First-principles data

When monoclinic strontium ruthenium lead oxide (SrRuPb₂O₆) (P2₁/c, No. 14) is calculated with vdW-DF-cx, the density of states N(E) averaged over approximately EF ± 0.4 eV is 0.398 states/eV per atom, the spin polarisation in the vicinity of the Fermi level is 9.21 % and the largest local spin magnetic moment μ_spin is 1.038 μ_B.
We ran r²SCAN on monoclinic nickel palladium boride (Ni₃PdB₂) (Pm, No. 6) and found that its density of states N(E) averaged over approximately EF ± 0.4 eV is 0.470 states/eV per atom.
We ran DFT-LDA on Ni at the Ir position (NiIr) in rhombohedral strontium iridium germanide (Sr₂IrGe) (R3m, No. 160) (doped with 25% nickel) and found that its density of states N(E) averaged over approximately EF ± 0.4 eV is 0.838 states/eV per atom.
When Hg at the Zn position (HgZn) (14-fold site) in monoclinic intermetallic Cu₄Zn₈Sn (C2/m, No. 12) (1 out of 16) is calculated with HSE, the density of states N(E) averaged over approximately EF ± 0.4 eV is 0.248 states/eV per atom.
We ran r²SCAN on a neutral N vacancy in TiMoCN (P63mc) (32-atom cell) and found that its density of states N(E) averaged over approximately EF ± 0.4 eV is 0.367 states/eV per atom, its spin polarisation in the vicinity of the Fermi level is 10.56 %, its M_tot per cell is 8.356 μ_B and its largest local spin magnetic moment μ_spin is 0.529 μ_B.
We ran r²SCAN on As at the Sn position (AsSn) in monoclinic calcium lanthanum tin nitride (CaLa₂SnN) (P2/m, No. 10) (1 out of 6) and found that its density of states N(E) averaged over approximately EF ± 0.4 eV is 0.494 states/eV per atom.
We ran GGA-PBEsol on a neutral missing Ba atom (VBa) (next to 10 Au and 2 Cu) in orthorhombic intermetallic Ba₂Au₃Cu (Fmmm, No. 69) (36-site supercell) and found that its density of states N(E) averaged over approximately EF ± 0.4 eV is 0.337 states/eV per atom.
We ran BLYP on Au substituting for Ni in Ir2CoNiAl4 (P4/mmm) (1 in 4) and found that its density of states N(E) averaged over approximately EF ± 0.4 eV is 0.401 states/eV per atom, its spin polarisation in the vicinity of the Fermi level is 5.87 %, its M_tot per cell is 2.087 μ_B and its largest local spin magnetic moment μ_spin is 0.559 μ_B.
We ran r2SCAN-L on Be12Au (I4/mmm) and found that its density of states N(E) averaged over approximately EF ± 0.4 eV is 0.238 states/eV per atom.
When a neutral Pt vacancy in LaPt2Zn2 (P4/mmm) (30-atom cell) is calculated with r²SCAN, the density of states N(E) averaged over approximately EF ± 0.4 eV is 0.475 states/eV per atom.
When Ta2Ti3WRu6 (Immm) is calculated with r2SCAN+rVV10+SOC, the density of states N(E) averaged over approximately EF ± 0.4 eV is 0.637 states/eV per atom.
We ran r2SCAN+D3(BJ)-ATM on N at the C position (NC) (next to 1 Si and 3 W) in trigonal WNbSi₂C₄ (P3m1, No. 156) (1 out of 16) and found that its density of states N(E) averaged over approximately EF ± 0.4 eV is 0.303 states/eV per atom.
We ran DFT-LDA on a neutral In vacancy (6-fold site) in CaMg6In4 (P-6m2) (33-atom cell) and found that its density of states N(E) averaged over approximately EF ± 0.4 eV is 0.364 states/eV per atom.
When Sn at the Bi position (SnBi) in cubic intermetallic MgCu₄Bi (F-43m, No. 216) (doped with 12.5% tin) is calculated with r2SCAN+rVV10, the density of states N(E) averaged over approximately EF ± 0.4 eV is 0.279 states/eV per atom.
When trigonal magnesium boride (Mg₂B) (P-3m1, No. 164) is calculated with MVS, the density of states N(E) averaged over approximately EF ± 0.4 eV is 0.228 states/eV per atom.
When a neutral missing Hf atom (VHf) (8-fold site) in tetragonal intermetallic Hf₄MoPd₃ (P4/mmm, No. 123) (32-site supercell) is calculated with rev-vdW-DF2, the density of states N(E) averaged over approximately EF ± 0.4 eV is 0.799 states/eV per atom.